Formula, Case, Theory, Highest occupied energy level of the slab relative to vacuum after the reaction step and removal of any gaseous product [eV], "Slab LUMO energy vs. vacuum after reaction, with any gas-phase product removed [eV]", "Change in perpendicular dipole moment per cell from the starting surface to the end of the step (positive towards the vacuum, any evolved gas removed) [e Å]"
α-cristobalite SiO2(101) with 4.9 single silanols per nm², "etch step (*O)Si(CH3)3 + HF(g) + H2O(g) → *OH + H2O(g) + SiF(CH3)3(g) (HF breaking the last Si-O back bond, with H2O as the proton's relay), 1.63 nm² cell", r²SCAN+rVV10, -8.33, -1.61, -0.24